Computed values

- HfZr2C3 (P-3m1), (10-10) surface, 14.2 Å film: LDA (remark: doubtful: it includes the strain energy of another functional's geometry) surface energy 4.0 J/m²